Calculated properties

formula, symmetry, system, method, remark, specific surface energy [J/m^2]
(112̄0) intermetallic Pt₂AuCu surface, R3̄m, 12.4 Å film, DFT-PBEsol, -, 2.0
(001) intermetallic TiCu₄ surface, Pnma, 19.2 Å film, hybrid DFT (HSE06), doubtful: it includes the strain energy of another functional's geometry, 1.8
(110) intermetallic Cu₇Al₃ surface, C2/m, 3.6 Å film, DFT (LDA), doubtful: it includes the strain energy of another functional's geometry, 1.8
U₃Si (uranium silicide), I4/mcm, "(101) face, 4.8 Å film", MACE-MPA-0 (machine-learned potential), -, 1.5
Ta₂TiO₆ (tantalum titanium oxide), P4₂/mnm, "(001) face, 13.3 Å film", DFT (r2SCAN), -, 1.6
(100) intermetallic In₃Sn surface, I4/mmm, 7.0 Å film, HISS, doubtful: it includes the strain energy of another functional's geometry, 0.4
(112̄0) LuNaPo₂ surface, R3̄m, 6.6 Å film, DFT (r2SCAN), -, 0.6
Ruddlesden-Popper Ba2ZrO4, I4/mmm, "(100) surface, 10.4 Å film", DFT-PBEsol, -, 0.9
(101̄0) intermetallic Nb₂ZnAl₃ surface, P6₃/mmc, 13.3 Å film, DFT (r2SCAN), -, 2.0
Cu₂ZrS₃ (copper zirconium sulfide), C2/m, "(110) face, 10.9 Å film", DFT-PBEsol, -, 0.6
(101̄1) intermetallic Fe₃Ga₂ surface, R3̄m, 16.7 Å film, MACE-MPA-0 (machine-learned potential), -, 1.4
(010) Zr₈N₂O surface, C2/m, 3.8 Å film, hybrid DFT (HSE06), doubtful: it includes the strain energy of another functional's geometry, 2.2